Calculated properties

Task: estimate the r2SCAN meta-GGA result for V2InC (P63/mmc) (-1.5% biaxial strain in the (0001) plane).
Answer: strain normal to the (0001) plane 1.012 %

Q: What does GGA-PBEsol give for ordered In0.5Ga0.5P0.75As0.25 (R3m, rhombohedral) ((0001) in-plane biaxial strain of +3%)?
A: The strain normal to the (0001) plane is -1.535 %.

Task: estimate the GGA-PBEsol result for wurtzite GaAs (P63mc) (+0.75% biaxial strain in the (0001) plane).
Answer: strain normal to the (0001) plane -0.306 %

Q: What does GGA-PBEsol give for tungsten phosphide (WP) (P-6m2, hexagonal) ((0001) in-plane biaxial strain of -1.5%)?
A: The strain normal to the (0001) plane is 1.041 %.

Q: What does GGA-PBEsol give for ordered ZnS0.5Se0.5 (P3m1, trigonal) ((0001) in-plane biaxial strain of -1.2%)?
A: The strain normal to the (0001) plane is 0.772 %.

Task: estimate the GGA-PBEsol result for ordered In0.8Ga0.2P0.6As0.4 (R3m, rhombohedral) ((0001) in-plane biaxial strain of +1.2%).
Answer: strain normal to the (0001) plane -0.683 %

Task: estimate the GGA-PBE result for TiCoGe (P-62m, hexagonal) ((0001) in-plane biaxial strain of +1.5%).
Answer: strain normal to the (0001) plane -1.817 %

Q: What does GGA-PBEsol give for TaMoCo6 (P-6m2, hexagonal) ((0001) in-plane biaxial strain of -2.25%)?
A: The strain normal to the (0001) plane is 1.409 %.

Q: What does GGA-PBE give for Pd2Na (P63/mmc, hexagonal) ((0001) in-plane biaxial strain of +2.4%)?
A: The strain normal to the (0001) plane is -1.523 %.

Q: What does GGA-PBEsol give for ordered AlP0.25As0.75 (R3m, rhombohedral) ((0001) in-plane biaxial strain of -3%)?
A: The strain normal to the (0001) plane is 1.738 %.

Q: What does r2SCAN meta-GGA give for ordered ZnSn0.5Ge0.5O3 (R3, rhombohedral) ((0001) in-plane biaxial strain of +2.25%)?
A: The strain normal to the (0001) plane is -1.685 %.

Task: estimate the GGA-PBEsol result for InAlSb2 (P3m1) (-0.5% biaxial strain in the (0001) plane).
Answer: strain normal to the (0001) plane 0.259 %

Task: estimate the GGA-PBE result for Zr2MnCoSe2 (R3m) (-3% biaxial strain in the (0001) plane).
Answer: strain normal to the (0001) plane 3.451 %

Q: What does GGA-PBE give for ordered In0.5Ga0.5As (R3m, rhombohedral) ((0001) in-plane biaxial strain of -4.5%)?
A: The strain normal to the (0001) plane is 2.426 %.

Q: What does GGA-PBEsol give for In4PSb3 (P3m1) (-1.6% biaxial strain in the (0001) plane)?
A: The strain normal to the (0001) plane is 0.925 %.

Task: estimate the r2SCAN meta-GGA result for Zr2Ti2CN3 (R-3m, rhombohedral) ((0001) in-plane biaxial strain of -0.75%).
Answer: strain normal to the (0001) plane 0.524 %